According to r²SCAN+D3(BJ), AsCoO4 in C2/m has a shortest bond length from Co to its first coordination sphere of 1.894 Å and a distance from cobalt to the furthest atom in its first coordination sphere of 1.906 Å.

According to r²SCAN, CoSi2Zr2 in C2/m has a shortest bond length from Co to its first coordination sphere of 2.255 Å and a distance from cobalt to the furthest atom in its first coordination sphere of 2.405 Å.